Simulation summary

| Compound | Space group | Case | Functional | Remark | Result |
|---|---|---|---|---|---|
| Ba$_4$SrAu$_2$S$_2$O$_6$ | C2/m | - | MACE-MPA-0 (machine-learned potential) | doubtful: the cell and its end members may not have kept one structure | energy of mixing from Ba4SrAu2O8 and Ba4SrAu2S8 in the I4/mmm structure 21.17 meV/atom |
| Cu$_3$TaS$_2$Te$_2$ | Cmm2 | - | r²SCAN+SOC | doubtful: it includes the strain energy of another functional's geometry | energy of formation -0.53 eV/atom |
| Ni3C | R-3c | -1% uniaxial strain along [11-20] | DFT-r2SCAN | without LO-TO splitting | top optical phonon 691 cm-1 |
| Y$_6$In$_2$GaP$_3$ | C2/m | (010) biaxial strain, ε$_∥$ = +1%, ε$_⊥$ = 0 | DFT-r2SCAN | - | lowest optical phonon at the zone centre (negative if imaginary) 48.74 cm⁻¹ |
| PdIn$_2$SnBi | P3m1 | - | optB88-vdW | - | energy of formation -0.07 eV/atom |
| Ga6N2P3As | P3m1 | +3% biaxial strain in the (0001) plane, other dimensions held | r²SCAN+rVV10+SOC | - | density of states within about 0.4 eV of the Fermi level 0.049 states/eV per atom; energy relative to the unstrained cell 21.95 meV/atom; mean in-plane stress, positive in tension 6.296 GPa |
| BaCuGe | P$\bar{6}$m2 | - | DFT-r2SCAN | - | density of states within about 0.2 eV of the Fermi level 0.778 states/eV per atom; mean Fermi velocity 3.687 10⁵ m/s; Drude plasma energy (mean over directions) 4.229 eV; Drude plasma energy (in the basal plane) 5.087 eV; Drude plasma energy (along c) 1.375 eV; resistivity times mean free path, ρλ (mean over directions) 17.48 10⁻¹⁶ Ω m² |
| Mg$_2$ScPd$_2$ | C2/m | - | DFT-HSE06 | - | volume 17.7 Å³/atom |
| ScAuO$_3$ | Cmmm | - | DFT-HSE06 | - | theoretical band gap 2.17 eV |
| In2HfO5 | Cmcm | - | DFT-PBEsol | without LO-TO splitting | top optical phonon 741 cm-1 |
| Rb$_3$Al$_2$GaBi$_3$H$_3$ | R3 | - | DSH | - | theoretical band gap 1.10 eV |
| Ti$_5$Pd | Cmmm | uniaxial strain ∥ [100]: +3%, transverse dimensions constant | DFT-PBEsol | without LO-TO splitting | top optical phonon 252 cm-1 |